First-principles data

Task: estimate the r2SCAN result for Zr3WO8 in P1.
Answer: mean atomic volume 11 Å3/atom

Q: What does mBEEF give for Hf3ZrN2 in Amm2?
A: The E_form is -1.3 eV atom⁻¹.